Computed values

crystal & symmetry & system & theory & remark & result \\
\hline
cubic ordered In$_{0.75}$Al$_{0.25}$As & P$\bar{4}$3m & Pd interstitial, atomically ordered alloy & HSE06 & a lower state may be missing; spin-orbit coupling matters here, and is left out; less sure for a partly filled d or f shell; this method missed its lab check & transition level ε(+1/0) measured from the VBM 0.16 eV; transition level ε(+1/0) measured down from the CBM 0.88 eV \\
clean (110) surface of InP & - & O atom (bonded to H and C; donating an H bond to O) of intact adsorbed hexafluoroacetylacetone (enol), surface coverage 0.68 nm⁻² & r²SCAN ΔSCF on r²SCAN+rVV10 geometries & its lab check passed, but had no case like this & O 1s core ionization energy (relative to the vacuum level of the surface with no adsorbate, calibrated using one experimental peak) 537.22 eV \\
4H-silicon carbide & - & Nb substituting for Si, 4H, Si(k) site, q = +1 & HSE06 (partly with r²SCAN force constants) + T-matrix & not checked against measurements; the defect's scattering is probably a little low; a charged defect's resonance can depend on the cell's size; from a small supercell, whose images affect the defect strongly & ν$_{res}$, lowest resonant scattering frequency of phonons, sharp or broad, from phase shifts 4.6 THz \\
a-In–Ga–Zn–O with cation ratio In:Ga:Zn = 1:1:2 & - & Zn atom (bonded to 4 O; 3.51 Å from the defect) at an O vacancy (charge 0; the missing O was bonded to 2 Ga and 1 Zn; nearest metals Ga at 1.5 Å, Ga at 1.7 Å, Zn at 2.0 Å, Zn at 3.5 Å and Ga at 3.6 Å) & r2SCAN & such values missed their lab check; a learned potential made the glass & C_Q(⁶⁷Zn) -12.0 MHz; asymmetry parameter η of the electric field gradient tensor 0.82 \\
diamond-cubic germanium & Fd$\bar{3}$m & substitutional S atom neighboring a substitutional Sn atom, total spin moment of 0 μB in the +2 charge state and 1 μB in the +1 charge state & DD-r²SCAN + one-dimensional multiphonon theory with HSE06 coupling & other routes probably dominate; such values missed their lab check badly, and real capture can be far faster & hole-capture cross section of the +1 charge state at 300 K, direct multiphonon process 3.3e-19 cm² \\
reaction H$_{3}$PO$_{4}$ + Zr(OH)$_{3}$(OZrF(OH)$_{2}$) ⟶ ZrF(OH)$_{2}$(OP(O)(OH)$_{2}$) + Zr(OH)$_{4}$ (aqueous) & - & in pure water, 1 M undissociated molecules, continuum solvation only & LC-ωPBE-D3(BJ)/SMD//B3LYP-D4 & checked against only a few measurements & ΔG at 25 °C -16.3 kJ mol⁻¹ \\
amorphous In2O3 & - & reaction In-O + H2 → In-H + H-O of one molecule with one In-O bond, at one 2.24 Å bond picked as typical, with the attacked In bonded to 6 O, and the leaving O to 4 In at angles of 97°, 99° and 111° to the bond, with the molecule beside it, before it reacts & r²SCAN+rVV10 & a learned potential made the glass & distance between the attacked In and the leaving O 2.27 Å; d(In–H) between the attacked atom and the attacking atom from the molecule 2.26 Å; internuclear distance r between the attacking and transferred H atoms of the molecule 0.75 Å; d(O_leaving–H_transferred) 2.53 Å \\
the reaction HCOOH* → HCO* + OH* on Mo(110) precovered with 1.1 PhMe per nm² & - & 1.75 nm² cell & harmonic transition-state theory on rev-vdW-DF2 & this method missed its lab check on clean surfaces' barriers & log10(k$_{1}$/s⁻¹), forward step, T = 200 °C 10.4; log10(k$_{1}$/s⁻¹), forward step, T = 300 °C 10.9; log10(k$_{1}$/s⁻¹), forward step, T = 400 °C 11.3; log10 of the reverse rate coefficient in s⁻¹ per surface site at 300 °C, for unit coverages of the reacting species -2.8 \\
bare CoSi2(111), ending in a Si-Co-Si trilayer & - & ordered monolayer of the amine C8H19N (R-NH2 → RNH2*, R = octyl) & BEEF-vdW on rev-vdW-DF2 geometries & this kind of calculation missed its lab check; at one density or more, not every molecule is bonded to the surface & most stable coverage by energy per molecule (among 3.28, 4.1 and 5.47) 3.28 molecules/nm² \\
Ta-doped In$_{2}$O$_{3}$ (Ia-3, 4.8×10²⁰ cm⁻³, 1.56% of In sites substituted) & - & dopants: neutral and periodic, site neighbors: 6 O, lattice: undoped r2SCAN, site symmetry: 2, SOC: off & TASK on r²SCAN geometries & not checked against measurements; another form is close in energy, and other methods may prefer it & M$_{rms}$·V$_{cell}$ for dopant scattering of electrons (q = 0.54 Å⁻¹, states 0.99 eV from E$_{c}$) 43 eV Å³ \\
vapor-phase oxidative addition (OA) step RhCl(CO) + HF → RhHClF(CO) & - & - & ωB97M-V//ωB97X-D3(BJ) & this method missed its lab check on transition metals' reaction enthalpies & enthalpy change of the reaction at 298 K -2.3 kJ mol⁻¹; Gibbs free energy of reaction at 100 °C and 1 bar 44.9 kJ mol⁻¹; Gibbs free energy of reaction at 200 °C and 1 bar 57.4 kJ mol⁻¹; Gibbs free energy of reaction at 300 °C and 1 bar 69.8 kJ mol⁻¹; Gibbs free energy of reaction at 400 °C and 1 bar 82.0 kJ mol⁻¹ \\
amorphous Si2N2O with 1.7 NH2, 3.4 OH and 3.4 NH per nm² & - & C atom (bonded to 3 H and Al; one of 2 alike) of intact adsorbed AlMe2Cl, coverage 0.85 per nm² & r²SCAN ΔSCF on r²SCAN+rVV10 geometries & its lab check passed, but had no case like this; one small patch, and a learned potential made the glass; the surface is metastable, as it has a lower form & C 1s core ionization energy (relative to the vacuum level of the surface with no adsorbate, calibrated using one experimental peak) 287.94 eV \\
hexagonal vanadium disilicide (VSi$_{2}$) & P6$_{2}$22 & C diffusing interstitially, along the fastest diffusion direction, in the (001) plane & r²SCAN+rVV10 + harmonic transition-state theory on rescaled r²SCAN geometries and vibrations & not checked against measurements; reaching this path from the most stable site may cost more & log₁₀[D(100 °C)/(m² s⁻¹)] -22.7; log₁₀[D(400 °C)/(m² s⁻¹)] -15.5; log₁₀[D(800 °C)/(m² s⁻¹)] -12.1; Arrhenius activation energy E$_{a}$ of diffusion at 400 °C 1.21 eV; log10 of the diffusion pre-exponential factor D$_{0}$ (m²/s) at 400 °C -6.5 \\
substitutional Ge on the Ta site in amorphous Ta$_{4}$N & - & averaged over sites & PBEsol on r²SCAN geometries & not checked against measurements; a learned potential made the glass; other atoms move most in some hops; some hops don't start from their lowest state; sites were chosen for an easy hop of the host's atom & E$_{m}$ (hop into adjacent Ta vacancy) 0.59 eV \\
amorphous oxide of In and Ga in the atomic ratio 2:1 & - & O atom (bonded to 3 In and 1 Ga; 3.70 Å from the defect) at an O vacancy (charge +2; the missing O was bonded to 4 In; nearest metals In at 2.2 Å, In at 2.3 Å, In at 2.3 Å, In at 2.5 Å and In at 3.6 Å) & LAK on r²SCAN geometries & such values missed their lab check; a learned potential made the glass; the sign means little, as η is near 1 & C_Q(¹⁷O) -1.06 MHz \\
Si$_{2}$H$_{6}$(ads) → 2 SiH$_{3}$(ads) on TaSi$_{2}$(10$\bar{1}$2) (Si-terminated) with a preadsorbed Cl coverage of 9.2 nm⁻² & - & slab cell with a surface area of 1.53 nm² & rev-vdW-DF2 & this method missed its lab check on clean surfaces' barriers; the layer has a lower arrangement that the search missed; the surface itself rearranges; counts from the reactant's rearranged layer; the top may be too high, as its layer is in a higher form than the reactant's; may include a further rebuilding of the surface; the layer is metastable; only an estimate, as no saddle converged & transition-state energy referenced to the vapour-phase reactant 2.45 eV \\